r²SCAN+rVV10 run on hydroxylated α-cristobalite SiO2(101) (single silanols, 4.9 OH/nm²), band of the antisymmetric deformation of CH3 bonded to C (4 modes per cell) at the reacting site after the step O-H* + Ru(EtCp)(dmpd) → O-Ru(dmpd)* + EtCpH (dmpd = 2,4-dimethylpentadienyl), in-plane cell area of 1.6 nm² (remark: such values missed their lab check in r2SCAN+rVV10; the product may have lower forms) finished: min. harmonic freq. in the band = 1458 1/cm, highest harmonic normal-mode frequency within the band = 1479 1/cm, vibrational wavenumber (harmonic, probing field normal to the surface) = 1476 1/cm, harmonic wavenumber for an electric field parallel to the surface = 1468 1/cm